PBEsol ΔSCF on r²SCAN geometries predicts that the (V_Ca–F_i) defect complex in CaF2 [Fm-3m] (charge -1, atom: Ca with 8 F at 2.22 to 2.74 Å, 3.7 Å from the defect) (remark: such values missed their lab check, which had only other elements) has a Ca 2p XPS chemical shift relative to the defect-free host of -0.44 eV.